GGA-PBEsol run on MoTi₄Zr₂N₇ in C2/m finished: bulk modulus B_0 = 287 GPa
HSE run on UNa₄O₅ in I4/m, (001) facet, 6.9 Å film finished: calculated minimum vertical band gap = 3.738 eV
rigid-ion Morse (force field) run on Sn₃TiO₈ in Immm finished: average volume per atom = 11.6 Å³ per atom
optB88-vdW run on ReMoS₄ in Pc, two-dimensional (2D) nanosheet, 1 layer finished: cleavage energy = 0.50 J/m²